Computed values

La₃Au₂Si₄ (#12), (0 1 0) surface, d_slab = 8.5 Å | BEEF-vdW | density of states N(E) averaged over approximately EF ± 0.2 eV: 0.497 states/eV per atom
YNiGe₂ (#63), (1 0 0) surface, d_slab = 10.1 Å | SOGGA | density of states N(E) averaged over approximately EF ± 0.2 eV: 0.584 states/eV per atom
FeCo₄, (0001) slab, roughly 8 Å in thickness, a {111} face of the cubic parent, outermost cobalt substituted with platinum | vdW-DF2 | density of states N(E) averaged over approximately EF ± 0.2 eV: 0.957 states/eV per atom | spin polarization ratio near the Fermi energy: -43.59 % | maximum site-projected spin moment: 2.589 μB
Zr₂Rh₂In (#127) | r²SCAN | density of states N(E) averaged over approximately EF ± 0.2 eV: 0.596 states/eV per atom
ScHfCu (#107), (1 1 0) surface, d_slab = 4.4 Å | HSE06 | density of states N(E) averaged over approximately EF ± 0.2 eV: 0.525 states/eV per atom
NiAuSnSb, (11-20) film, about 10 Å thick (on the ordered crystal's own axes), with Pb for the outermost Sn | SG4 | density of states N(E) averaged over approximately EF ± 0.2 eV: 0.527 states/eV per atom
NbNiAs (#62), (1 0 0) surface, d_slab = 9.4 Å | r²SCAN | density of states N(E) averaged over approximately EF ± 0.2 eV: 0.628 states/eV per atom
HfPdCuSi₂ (#119), (1 0 0) surface, d_slab = 3.8 Å | LDA | density of states N(E) averaged over approximately EF ± 0.2 eV: 0.511 states/eV per atom
BaAuIn₂Ge (#107) | r2SCAN+SOC | density of states N(E) averaged over approximately EF ± 0.2 eV: 0.295 states/eV per atom
CuSn₂ (#62), (0 0 1) surface, d_slab = 17.6 Å | HISS+SOC | density of states N(E) averaged over approximately EF ± 0.2 eV: 0.322 states/eV per atom
TaW (#227) | HISS | density of states N(E) averaged over approximately EF ± 0.2 eV: 0.615 states/eV per atom | mean Fermi velocity ⟨vF⟩: 7.542 10⁵ m/s
NiNbP₂ (#194), (112̄0) surface, d_slab = 8.4 Å | HSE06 | density of states N(E) averaged over approximately EF ± 0.2 eV: 0.281 states/eV per atom
V₂Pt (#69) | LDA (VWN) | density of states N(E) averaged over approximately EF ± 0.2 eV: 1.206 states/eV per atom | mean Fermi velocity ⟨vF⟩: 2.874 10⁵ m/s
NbNi (#123), (1 1 0) surface, d_slab = 7.6 Å | LDA | density of states N(E) averaged over approximately EF ± 0.2 eV: 1.383 states/eV per atom
platinum | TM | density of states N(E) averaged over approximately EF ± 0.2 eV: 1.783 states/eV per atom | mean Fermi velocity ⟨vF⟩: 4.245 10⁵ m/s
rhenium trioxide (#191), (101̄0) surface, d_slab = 15.4 Å | GGA-PBEsol | density of states N(E) averaged over approximately EF ± 0.2 eV: 0.241 states/eV per atom
Pd₂PtGe₂ (#36), (1 0 0) surface, d_slab = 7.6 Å | r²SCAN (remark: doubtful) | density of states N(E) averaged over approximately EF ± 0.2 eV: 0.352 states/eV per atom
FeRhCu₂ (#119), (1 0 0) surface, d_slab = 3.7 Å | r²SCAN | density of states N(E) averaged over approximately EF ± 0.2 eV: 0.644 states/eV per atom | maximum site-projected spin moment: 3.378 μB
Ti₂Nb₃Ru₅, (100) slab, roughly 13 Å in thickness, a {211} face of the cubic parent, outermost ruthenium substituted with cobalt | HISS | density of states N(E) averaged over approximately EF ± 0.2 eV: 0.377 states/eV per atom
ScAlGe (P4/nmm), (100) surface, 11.6 Å film | LDA | density of states N(E) averaged over approximately EF ± 0.2 eV: 0.567 states/eV per atom
WSnS₂Te₂ (#8), atomically thin sheet, thickness of 3 layers | LDA | density of states N(E) averaged over approximately EF ± 0.2 eV: 0.387 states/eV per atom
CrIr2Zn (P4/mmm), (110) surface, 5.8 Å film | PBEsol+SOC (remark: doubtful) | density of states N(E) averaged over approximately EF ± 0.2 eV: 1.024 states/eV per atom | maximum site-projected spin moment: 1.732 μB | max. abs. orbital moment on a single atom: 0.107 μB
Ti5Te4 (I4/m), (101) surface, 13.8 Å film | GGA-PBEsol | density of states N(E) averaged over approximately EF ± 0.2 eV: 0.945 states/eV per atom
iron dinitride (#58), (0 1 0) surface, d_slab = 4.6 Å | r2SCAN+rVV10 | density of states N(E) averaged over approximately EF ± 0.2 eV: 0.335 states/eV per atom | spin polarization ratio near the Fermi energy: 46.64 % | maximum site-projected spin moment: 1.766 μB